Computed values

At the r2SCAN with HSE06 band edges level, the Cr_{i} defect in boron carbide (Cm) (remark: a lower state may be missing) shows a ZPL energy for electron capture by the +1 charge state of 2.11 eV, a relaxation energy for electron capture in charge state +1 of 0.17 eV, an avg. phonon energy (e⁻ capture at q = +1) of 83 meV, a lower bound on the Huang–Rhys factor S for electron capture in charge state +1 of 2.0, a configuration-coordinate crossing-point barrier for electron capture by the +1 charge state of 5.67 eV and a luminescence band width at 300 K for capture of an electron by the defect with charge +1 of 0.29 eV.
According to DD-PBE0, one excess H2O in molecular or dissociated (2 OH) form in a-InGaZnO4 with its density lowered to 5.24 g/cm³ (at a site beside a void where it rests at charge 0 as two hydroxyls, with O bonded to Zn at 2.11 Å, In at 2.19 Å, Zn at 2.23 Å, and O bonded to Zn at 1.95 Å, Zn at 1.95 Å, Fermi level at the conduction band minimum, against water vapour) (remark: a learned potential made the glass; not checked against measurements, and a related check on crystals missed; without dispersion; one site in one model) has an E_f (q = 0) of -1.01 eV.